Calculations on the (110) surface of Pt₈Sn intermetallic [I4/mmm] (11.8 Å slab) with TASK yield a work function of 5.2 eV.